| Crystal | System | Theory | Remark | Result |
|---|---|---|---|---|
| otherwise uncovered Si(001)-2×1 surface, one Ge atom buried just below the reacting site | reaction GeH3* → GeH2* + H* (decomposition of an adsorbed fragment; the group's H moves to a surface Si atom that is two bonds from its site, and its Ge atom bonds to a surface Si atom that is three or more bonds from its site) at the two atoms of one dimer (Si-GeH3 and Si-H), 2.36 nm² cell | HSE06-D3(BJ)//r²SCAN+rVV10 | r2SCAN+rVV10 missed its lab check on barriers; a lower path may exist; other bonds change too; the saddle covers only part of the step; the saddle may be that of another motion | activation barrier 1.19 eV |
| Si(100)-(2×1), with one F on each dimer atom | etch step (*O)2(*SiF)SiF + HF(g) → (*O)(*SiF)SiF2 + *OH (HF breaking the Si-O back bond; O inserted in two of its back bonds), 1.18 nm² cell | HSE06-D3(BJ)//r²SCAN+rVV10 with a CCSD(T) cluster correction | r2SCAN+rVV10 missed its lab check on barriers | activation barrier (from the adsorbed state) 1.02 eV; transition-state energy (relative to the separated reactants) 0.79 eV; reverse barrier 1.18 eV; overall barrier (largest rise from any state to a later one) 1.02 eV |
| amorphous SiO2 film surface with an areal OH density of 4.1/nm² | reaction C2H6ClOSi* + H* → C2H7ClOSi at a full inhibitor layer of dichlorodimethylsilane (bound by SiMe2Cl2 + H* → SiC2H6Cl* + HCl; 2.8 per nm²), 1.45 nm² cell | HSE06-D3(BJ)//r²SCAN+rVV10 | r2SCAN+rVV10 missed its lab check on layers' densities and losses; one patch of a glass that a learned potential made; the slab has a lower form | activation barrier 1.87 eV; reaction energy (to the adsorbed products) 1.81 eV; reaction energy (to the separated products) 2.51 eV; desorption energy of the gaseous product 0.70 eV |
| NH2/NH-terminated amorphous Si3N4 (4.3 NH2/nm², 4.3 NH/nm²) | reaction [C2H3O2]* + Hf(NEtMe)4 → NEtMe* + [C2H3O2]Hf(NEtMe)3 (Hf(NEtMe)4 = tetrakis(ethylmethylamido)hafnium) at a full inhibitor layer of acetic acid (bound by AcOH + NH2* → C2H3O2* + NH3; 4.3 per nm²), less one molecule per cell,, 1.16 nm² cell | optB88-vdW//r²SCAN+rVV10 | not checked against measurements; crowded by its periodic images; from a constrained structure, not a true saddle; its edge-sharing tetrahedra may be unusually reactive; one patch of a glass that a learned potential made; the slab has a lower form | activation barrier (from the adsorbed state) 2.09 eV |
| slab of Ge(110) whose top-layer atoms are each capped with one H | etch step (*Ge)(*GeH)2GeF + H2O(g) → (*Ge)(*GeH)GeF(OH) + *GeH2 (H2O breaking the Ge-Ge chain bond), 1.36 nm² cell | RPBE//r²SCAN+rVV10 | r2SCAN+rVV10 missed its lab check on barriers | activation barrier (from the adsorbed state) 2.28 eV; transition-state energy (relative to the separated reactants) 2.22 eV; reverse barrier 0.86 eV |
| bare Cu(111) slab | reaction HfCp2Me2 → Hf(C5H5)2Me* + Me* (HfCp2Me2 = bis(cyclopentadienyl)dimethylhafnium), 0.88 nm² cell | rev-vdW-DF2//r²SCAN+rVV10 | r2SCAN+rVV10 missed its lab check on barriers; a lower path may exist | activation barrier (from the adsorbed state) 0.87 eV; transition-state energy (relative to the separated reactants) 0.18 eV |
| otherwise H-saturated Si(001)(2×1) | reaction Si2H6(g) → SiH3* + SiH3* (dissociative adsorption; SiH3 goes to the Sb atom and SiH3 to the Si atom) at the two atoms of one dimer (bare Si and bare Sb), 2.36 nm² cell | HSE06-D3(BJ)//r²SCAN+rVV10 | r2SCAN+rVV10 missed its lab check on barriers; other bonds change too; the surface rearranged as it relaxed | activation barrier (from the start of the path) 0.79 eV; transition-state energy (relative to the separated reactants) 0.38 eV; reverse barrier 0.93 eV; overall barrier (largest rise from any state to a later one) 0.79 eV |
| hydroxylated monoclinic HfO2(-111), with 2.3 terminal OH and 2.3 bridging OH per nm² | reaction O-Hf(C5H5)(NMe2)2* + H2O → O-Hf(C5H5)(NMe2)(OH)* + HNMe2 (co-reactant's ligand exchange; following O-H* + HfCp(NMe2)3 → O-Hf(C5H5)(NMe2)2* + HNMe2; the grafted Hf is bonded to two O of the surface), 1.31 nm² cell | ωB97M-V//r²SCAN+rVV10 | r2SCAN+rVV10 missed its lab check on barriers; a higher saddle may lie on the way; the barrier may be largely the molecule's release from another site | activation barrier (from the adsorbed state) 2.26 eV; transition-state energy (relative to the separated reactants) 0.92 eV; reverse barrier (from the adsorbed products) 0.95 eV |